Simulation summary

| crystal | symmetry | case | method | remark | result |
|---|---|---|---|---|---|
| gas-phase reaction Rh(Me-amd)(C2H4)2 + H2 → RhH(C2H4)2 + HMe-amd | - | Me-amd: N,N'-dimethylacetamidinato | transition-state theory on ωB97M-V//PBE0-D3(BJ) | not checked against measurements; the saddle lies below the separated products; oxidative addition wasn't searched | lg(k′/s⁻¹) at 400 °C and 100 Pa coreactant partial pressure, pseudo-first-order -2.5 |
| amorphous Al2O3 surface with OH at an areal density of 7.2 nm⁻² | - | N atom (bonded to 2 C and Mo, and to Al of the surface) of intact adsorbed Mo(NtBu)2(NMe2)2, at a coverage of 0.45/nm² | r2SCAN on r2SCAN+rVV10 geometries | one small patch, and a learned potential made the glass; the surface is metastable, as it has a lower form; at best metastable, as a reacted form is lower; a bond of the surface opens | Bader charge on N in the ground state -1.33 e; atoms-in-molecules (AIM) charge on N with the core vacancy present and its charge counted -1.24 e; ΔN_Bader of the adsorbate (core-hole state minus ground state, overestimates charge transfer) 0.12 |
| fluorinated monoclinic HfO2(001) surface with 7.6 bridging F atoms per nm² | - | surface Hf atom (bonded to 5 O and 2 F, and to O of the adsorbate; 1.3 Å below the adsorbate-free surface's top heavy atom) beside intact adsorbed H2O2, at a coverage of 0.95/nm² | PBEsol ΔSCF on r2SCAN+rVV10 geometries | its lab check passed, but had no case like this; one of several forms of this termination; the surface is metastable, as it has a lower form; its calibration, in a metal, may not carry over; less sure for a transition metal in a compound | Hf 4f7/2 binding energy (referenced to the vacuum level of the adsorbate-free surface, calibrated to one measured line) 22.64 eV |
| hydroxylated hexagonal La2O3(0001), with 10.0 OH per nm² | - | band of the O-H stretch of weakly hydrogen-bonded OH bonded to three La (the lower in wavenumber of 2 such; one mode per cell) at the reacting site after the step O-HfCl3* + H2O → O-HfCl2(OH)* + HCl (earlier: HfCl4 binds at O-H and loses Cl as HCl), 1.2 nm² cell | r2SCAN+rVV10 | one of several forms of this termination; the product may have lower forms | average bond length for the stretching mode 0.969 Å; longitudinal interatomic force constant (Cartesian IFC) of the bond 46.1 eV/Å²; hydrogen-bonded H···Cl separation 2.37 Å |
| N2H4* → NH2NH* + H* on Cp-precovered Mo(321) (2.4 Cp/nm²) | - | A = 1.67 nm² | RPBE//rev-vdW-DF2 | the layer has a lower arrangement that the search missed; the clean surface's cell may differ in width | transition-state energy relative to that on the clean surface, both referenced to the gas phase 0.30 eV |
| bare anatase TiO2(001) | - | etch step *TiBr3 + HBr(g) → *TiBr3-Br + H (on 1 O), where Br is shared with Ti (HBr splitting its H-Br bond; once the site has reacted with 3 HBr), cell area 1.28 nm² | HSE06-D3(BJ)//r2SCAN+rVV10 | not checked against measurements; the surface is metastable, as it has a lower form | binding energy of the reactant on the surface before reaction (negative if bound) -0.66 eV |
| the reaction W((CH3)3CN)2(N(CH3)2)2(g) → W(s) + 2 CH3C(CH2)CH3(g) + 2 C2H2(g) + 5 H2(g) + 2 N2(g) | - | - | optB88-vdW//rev-vdW-DF2 | this method missed its lab check, putting depositions too far uphill | ZPE-uncorrected reaction energy (electronic energies only) 8.81 eV; reaction Gibbs energy at 200 °C with all gaseous species at partial pressures of 1 bar 0.55 eV; reaction Gibbs energy at 300 °C with all gaseous species at partial pressures of 1 bar -0.85 eV; reaction Gibbs energy at 400 °C with all gaseous species at partial pressures of 1 bar -2.28 eV |
| a free-standing (201) film of 8 cation layers cut from antipolar orthorhombic (Pbca) ZrO2 | - | indexed on a 10.1 × 5.3 × 5.1 Å cell, with 6 H2O taken up on each face per 75 Å² cell | one-shot HSE06 on r2SCAN+rVV10 orbitals and geometries | this method missed its lab check; some molecules are loosely bound and turn easily; sensitive to the arrangement of H; the k-mesh can miss a band edge | depth of the bulk valence band maximum below the average of the two surface vacuum levels 7.87 eV |
| freestanding ZrO2 membrane with (001) faces and 6 cation layers, derived from the polar oIII polymorph (Pca2_1) | - | polar c axis, 1×2 supercell, 2 OH⁻ adsorbed on the positive surface and as many H⁺ on the negative, 2 Sm substituting for Zr and 1 O vacancy, all per 53 Å² cell, dopants in the central layers | r2SCAN+rVV10 | not checked against measurements; the doped film is only metastable; includes a rearrangement of a face; sensitive to the arrangement of H; its sign can depend on which middle layer the dopants took | vacuum-level offset of the doped film minus that of the undoped film (positively polarized surface relative to negatively polarized surface) -1.40 eV |
| Ru | P6_3/mmc, #194 | interstitial carbon paired with off-centre substitutional chlorine on the ruthenium site, supercell of 96 sites, d(C–Cl) = 2.46 Å, no host neighbors in common, CN(C–Ru) = 5, CN(Cl–Ru) = 3 | PBEsol on rescaled r2SCAN geometries | not checked against measurements; may include binding to the vacancy beside Cl; the interaction reaches far, so further shells and periodic images may matter | binding energy Eb (positive values indicate an attractive interaction) 0.556 eV |
| gas-phase ReCl5 + BH3 ligand-exchange product complex before dissociation into ReHCl4 and BH2Cl | - | triplet state | ωB97M-V//ωB97X-D3(BJ) | not checked against measurements; strong spin-orbit coupling is left out | enthalpy relative to the separated reactants at 298 K -118.1 kJ mol⁻¹ |
| α-quartz SiO2 | P3_221, #154 | S_O–C_O center, charge +1, spin 1/2, about C1 symmetry, nucleus: Si with 3 O at 1.60 to 1.64 Å and 1 C at 1.86 Å, 1.86 Å from the atom with the most spin | DD-PBE0 on HSE06 geometries | - | site spin magnetisation (Voronoi-cell integration) 0.012 electrons |
| diffusion of the Rh self-interstitial along the coincidence interface of RhAl(110) with O-terminated α-quartz SiO2(0001) | - | commensurate 10:6 interface supercell, rotated 0°, SiO2 strained 0.9%/-1.1% | DFT-PBEsol | the same calculation in r2SCAN missed its lab check; an idealized interface; metastable, as the host can rebuild around the defect; not relaxed in its magnetic state | [1-10] migration barrier 2.72 eV; minimum migration barrier over directions, relative to the bulk value 2.18 eV; migration barrier in the easiest direction minus the bulk's, plus the segregation energy -3.81 eV |
| Ti3AlC(001)–amorphous HfO2–Ti3AlC(001) junction | - | interstitial H (0.9 Å outside the electrode's outer plane; nearest its centre are H at 0.0 Å, Al at 1.8 Å and Ti at 2.0 Å) in a stack | PBEsol on r2SCAN geometries | atoms' shifts narrowly missed their lab check; one small model of the interface; the stack's own moments are left out | Hf 4f ΔBE due to the defect (initial state, single atom, r = 2.9 Å from the defect centre) -0.01 eV; Al 2p ΔBE due to the defect (initial state, single atom, r = 3.1 Å from the defect centre) -0.02 eV; Ti 2p ΔBE due to the defect (initial state, single atom, r = 3.2 Å from the defect centre) -0.15 eV; O 1s ΔBE due to the defect (initial state, single atom, r = 3.2 Å from the defect centre) 0.03 eV; change in C 1s binding energy on introducing the defect (initial-state model, 2-atom average at 3.6 Å from the defect centre) 0.01 eV; Hf 4f ΔBE due to the defect (initial state, single atom, r = 3.6 Å from the defect centre) 0.05 eV |
| tetragonal ZrO2:Sn (P42/nmc, Sn at 6.25% of cations) | - | on a (111) polar-phase template at 0% epitaxial strain, in its own energetically favored orientation, one Zr30Sn2O64 quasirandom configuration | DFT (r2SCAN) | not checked against measurements | calculated band gap Eg (counting any defect levels) 4.7 eV |
| Si(NH2)2NH(SiH2NH)3 ring (cluster model of silicon nitride) + F⁻ in water, cleavage of the Si-N bond of Si(NH2)2-NH | - | 3 additional explicit waters, etchant concentration 1 mol/L, associative mechanism, alternative to the lowest-energy path located | PBE0-D3(BJ)/SMD//B3LYP-D4 | this method missed its lab check; ωB97M-V's Si-N barriers are far below those from measured etch rates | activation free energy at 25 °C (largest rise from the reactants or any earlier minimum) 85.4 kJ mol⁻¹ |